With r2SCAN+rVV10, we obtain for SeO2 (space group P4_2/mbc) a modulus of rigidity of 15 GPa and a tensile modulus of 38 GPa.

Calculations on ZrY3O6(10-11) surface (space group R-3) with r²SCAN (remark: may be polar) yield a surface energy σ of 1.16 J/m^2.

With r2SCAN+rVV10, we obtain for MgTl2S4 (space group Fd-3m) a cell volume per atom of 23.7 Å^3/atom.

Calculations on Be4TeO7 (space group P63mc) with HSE06 yield a calculated electronic band gap of 4.65 eV.

With r²SCAN, we obtain for Rh3LaO6 (space group Cmcm) a modulus of rigidity of 56 GPa and a tensile modulus of 148 GPa.

With r²SCAN, we obtain for AlMnCr2V(0001) surface (space group R3m) (remark: may be polar) a surface energy σ of 2.44 J/m^2.

With r2SCAN with independent particles and HSE06's gap, at long wavelengths, we obtain for ZrBa2TeO6 (space group Fm-3m) an IPA birefringence Δn(0) in the static limit of 0.000 and an independent-particle refractive index in the long-wavelength limit of 2.27.

Calculations on β-In2Se3 (space group R-3m) with HSE06 with spin-orbit coupling where it matters, at 300 K yield a HSE06 electron DOS mass of 1.75 m_0.

With r2SCAN+rVV10, we obtain for TiO7N2 (space group Cmc2_1) a bulk modulus B of 29 GPa.

With r²SCAN, we obtain for IrBiTe6(10-10) surface (space group R-3) a workfunction of 5.02 eV.

With r2SCAN0, we obtain for pyrochlore Zr2Y2O7 (remark: without LO-TO splitting) a highest phonon wavenumber at q = 0 (without LO–TO splitting) of 806 1/cm.

Calculations on Ca3MgPd2Ag (space group Cmcm) with r2SCAN, harmonic yield a r2SCAN-calculated lowest optical vibrational frequency at Γ (minus sign for imaginary modes) of 42 1/cm, a r2SCAN frequency of the highest-lying Γ phonon before the LO-TO correction of 283 1/cm, a lowest wavenumber of the cell-doubling phonons calculated with r2SCAN (negative if imaginary) of 25 1/cm, a largest imaginary phonon frequency (r2SCAN, given as negative, 0 if none) of 0 1/cm, a r²SCAN maximum phonon frequency ω_max of 293 1/cm and a mean vibrational frequency from the r²SCAN functional of 133 1/cm.

With r2SCAN+rVV10, we obtain for RuAsSe (space group Pc) a bulk modulus B of 152 GPa.

With r2SCAN+rVV10, we obtain for NaAsN2 (space group I-42d) a bulk modulus B of 104 GPa.

Calculations on ZrTeSe2 (space group Pnma) with r2SCAN+rVV10 yield a calculated density of 6.08 g/cm³, an energy relative to the most stable decomposition products of 46 meV atom⁻¹ and an E_coh of 4.60 eV per atom.

With r²SCAN, we obtain for ScIrB2O6 (space group R-3) a calculated electronic band gap of 2.14 eV.